First-principles data

Ga$_{5}$SbAs$_{4}$ in R3m by DFT-LDA => ΔE$_{f}$ -0.3 eV atom⁻¹
Ga$_{2}$AlN$_{2}$As in I-4m2 by MACE-MPA-0 (machine-learned potential) (remark: doubtful: it relaxed to a cell whose proportions differ from the given one's by over 8%) => atomic volume 14 Å³/atom
AuCoMn$_{2}$Ge$_{2}$ in P-6m2 by MACE-MPA-0 (machine-learned potential) (remark: not the ground state; without LO-TO splitting) => highest optical phonon frequency at Γ 244 cm^-1
rock-salt LiI by GGA-PBEsol => bulk modulus B$_{0}$ 23 GPa [expt.: bulk modulus = 17.2 GPa (rocksalt, 298 K, isothermal, from compiled compressibilities)]